Computed values

[HSE06] HfYZn₂ (P4/mmm) (remark: doubtful: it includes the strain energy of another functional's geometry): formation enthalpy = -0.26 eV atom⁻¹
[r2SCAN+rVV10] Pt₅Ru (Cmmm): formation enthalpy = 0.02 eV atom⁻¹
[HSE06] LaIrNi (Imma): formation enthalpy = -0.56 eV atom⁻¹
[MS1] Cd2YSi2 (I4/mmm): formation enthalpy = -0.10 eV atom⁻¹
[LDA] AlGa₅N₄P₂ (P3m1) (remark: doubtful: it includes the strain energy of another functional's geometry): formation enthalpy = -0.53 eV atom⁻¹
[PBEsol+D3] AlGa₂Sb₃ (Cmc2₁) (remark: doubtful: it includes the strain energy of another functional's geometry): formation enthalpy = -0.11 eV atom⁻¹
[PBEsol] Al₃Ga₂N₅ (Imm2): formation enthalpy = -1.14 eV atom⁻¹
[r2SCAN] GaIn4AsN4 (Cm): formation enthalpy = -0.10 eV atom⁻¹
[r2SCAN] Ni₄W (I4/mmm): formation enthalpy = 0.09 eV atom⁻¹
[r2SCAN+rVV10] CuHfO₃ (R3c): formation enthalpy = -2.47 eV atom⁻¹
[PBEsol] Ge₂LaSiZn (I4mm): formation enthalpy = -0.41 eV atom⁻¹
[HSE06] AlGeV₆ (Pm3̄): formation enthalpy = -0.32 eV atom⁻¹
[PET-OMAD-S (machine-learned potential)] HgTl (Pm3̄m): formation enthalpy = -0.02 eV atom⁻¹
[r2SCAN+SOC] Ti4IrZn3 (P4/mmm): formation enthalpy = -0.41 eV atom⁻¹
[r2SCAN+D3(BJ)-ATM] Hf₃N₃Ta (R3m): formation enthalpy = -1.44 eV atom⁻¹
[TPSS] AsBeGeP (Cc) (remark: doubtful: it includes the strain energy of another functional's geometry): formation enthalpy = -0.25 eV atom⁻¹
[PET-OMat-S (machine-learned potential)] CuIr₂Zn (C2/m): formation enthalpy = -0.04 eV atom⁻¹
[LDA] Ag₂CdGeSSe₃ (Cm) (remark: doubtful: it includes the strain energy of another functional's geometry): formation enthalpy = -0.25 eV atom⁻¹
[vdW-DF3-opt2] AsHgP (R3m): formation enthalpy = 0.06 eV atom⁻¹
[r2SCAN] HfMoTaW (P4mm): formation enthalpy = 0.00 eV atom⁻¹
[MACE-MPA-0 (machine-learned potential)] In₂Ni₂SbSn (P4̄m2): formation enthalpy = -0.15 eV atom⁻¹
[PBEsol] B₂BaPt₃ (P6/mmm): formation enthalpy = -0.42 eV atom⁻¹
[HSE06] inverse Heusler Fe₂GaNi: formation enthalpy = -0.19 eV atom⁻¹
[MACE-MPA-0 (machine-learned potential)] CdMgPbSnTe₄ (P2/m): formation enthalpy = -0.46 eV atom⁻¹
[PBEsol] AgIn₂LiSe₃Te (P1): formation enthalpy = -0.55 eV atom⁻¹
[PET-OMat-S (machine-learned potential)] TaZnNi (P63/mmc): formation enthalpy = -0.15 eV atom⁻¹
[PBEsol] BaO₄Sr₃ (Cmmm): formation enthalpy = -2.74 eV atom⁻¹
[SCAN] IrTa₂ (I4/mcm) (remark: doubtful: it includes the strain energy of another functional's geometry): formation enthalpy = -0.57 eV atom⁻¹
[r2SCAN+rVV10] Cr2InGaO8 (Imm2): formation enthalpy = -1.80 eV atom⁻¹
[revTPSS] P₄ScY₂Zr (P2/m) (remark: doubtful: it includes the strain energy of another functional's geometry): formation enthalpy = -1.63 eV atom⁻¹
[PBEsol] Cu2OSe (I-42d): formation enthalpy = -0.26 eV atom⁻¹
[WC] In₂Ti₃ (R3̄m): formation enthalpy = -0.15 eV atom⁻¹